Computed values

Within DFT-PBEsol, K₄NiO₄ in C2/m, monoclinic is found to have a calculated VBM–CBM gap of 0.00 eV.
Experimentally, bulk GaAs0.5Sb0.5 (alloy, F-43m) has a band gap of 0.81 eV. Within DFT (r2SCAN), a (100)-oriented surface of Ga₂AsSb in Pmn2₁, orthorhombic (d_slab = 6.2 Å) is found to have a calculated VBM–CBM gap of 0.38 eV.
A (110)-oriented surface of Rh₅Cu in C2/m, monoclinic (d_slab = 6.8 Å) was studied in hybrid DFT (HSE06), where its calculated VBM–CBM gap equals 0.00 eV.
Within hybrid DFT (HSE06), a slab model of the (0001) surface of Mn₃Fe (approximately 12 Å in thickness, {0001}-oriented with respect to the parent hexagonal axes) is found to have a calculated VBM–CBM gap of 0.00 eV.
The (10-10) surface of La3Ir2PtSn3 in P-62m (6.5 Å film) was studied in hybrid DFT (HSE06), where its calculated VBM–CBM gap equals 0.00 eV.
Within HISS, RhGaO₄ in I4₁md, tetragonal (remark: doubtful) is found to have a calculated VBM–CBM gap of 0.43 eV.
A 2D sheet of PtV₂Se₆ in C2/m, monoclinic (2-layer stack) was studied in rVV10, where its calculated VBM–CBM gap equals 0.00 eV.
La₂Se₃S in Imm2, orthorhombic was studied in hybrid DFT (HSE06), where its calculated VBM–CBM gap equals 2.00 eV.
Within HISS, a (010)-oriented surface of CaMgF₄ in C2/c, monoclinic (d_slab = 10.8 Å) is found to have a calculated VBM–CBM gap of 9.96 eV.
A (110)-oriented surface of Mg₅Zn in P4/mmm, tetragonal (d_slab = 11.2 Å) was studied in hybrid DFT (HSE06), where its calculated VBM–CBM gap equals 0.00 eV.
Within hybrid DFT (HSE06), a slab model of the (100) surface of CsK₂Au₂ (thickness t ≈ 10 Å (ordered-cell indices)) is found to have a calculated VBM–CBM gap of 0.00 eV.
TaMo₃S₄Se₄ in Pm, monoclinic was studied in rev-vdW-DF2, where its calculated VBM–CBM gap equals 0.00 eV.